Calculated properties

Q: What does DFT-r2SCAN give for cubic HfFeRhAl (#216)?
A: The valence-band separation Ev1 − Ev2 within the VBM spin channel is 0.00 eV.

Q: What does DFT-r2SCAN give for TiNiRuZn (Pmmm)?
A: The density of states at the Fermi energy is 0.19 per eV per atom.

Q: What does DFT-r2SCAN give for tetragonal FeNi₅Pd₂ (#139)?
A: The net magnetization is 0.90 μ_B/atom.

Q: What does DFT-r2SCAN give for monoclinic RbSb₂O₄(PO₄) (#15)?
A: The electron DOS effective mass is 0.50 m0, the Nc at 300 K is 8.9e+18 cm^-3, the ΔE to next CB is 0.51 eV, the hole effective mass mh* is 8.6 m0, the DOS effective mass m*_DOS (holes) is 12 m0 and the VB effective density of states at 300 K is 9.9e+20 cm^-3.

Task: estimate the r²SCAN+rVV10 result for C6H2Ag2N2O4 (P43).
Answer: elastic constant C16 -0.2 GPa

Q: What does r²SCAN+U give for monoclinic LaCrO₄ (lanthanum chromate(V)) (#14)?
A: The me* (14° from [100]) is 2.4 m0, the me* along b is 10 m0 and the effective electron mass at 14° to the ab-plane normal is 11 m0.

Task: estimate the r²SCAN+rVV10 result for triclinic C₁₁H₁₆BrClNOPt (#2).
Answer: average Cl Bader charge -0.58 e

Q: What does DFT-r2SCAN give for TbVO2(SeO3)2 (P21/m)?
A: The me* along b is 0.92 m0.